According to r²SCAN ΔSCF on r²SCAN+rVV10 geometries, an O atom (bonded to H and C; donating an H bond to N) of intact adsorbed HCOOH on clean (0001) surface of β-Si3N4 (coverage 0.67 per nm²) (remark: its lab check passed, but had no case like this; the surface is metastable, as it has a lower form; at best metastable, as a reacted form is lower) has an O 1s BE (vs. E_vac of the adsorbate-free surface, one-point calibration to experiment) of 537.98 eV. According to HSE06 ΔSCF on r²SCAN+rVV10 geometries, a surface O atom (bonded to Al, and to Si of the adsorbate; level with the adsorbate-free surface's top heavy atom) beside the adsorbed product of the step O-H* + Si2Cl6 → O-Si(SiCl3)Cl2* + HCl (SiCl3 = trichlorosilyl) on amorphous Al2O3 with 7.2 OH per nm² (coverage 0.90 per nm²) (remark: its lab check passed, but had no case like this; one small patch, and a learned potential made the glass; the surface is metastable, as it has a lower form; the product may have lower forms) has an O 1s BE (vs. E_vac of the adsorbate-free surface, one-point calibration to experiment) of 536.15 eV and an O 1s relative binding energy (substrate line set to zero) of 0.16 eV.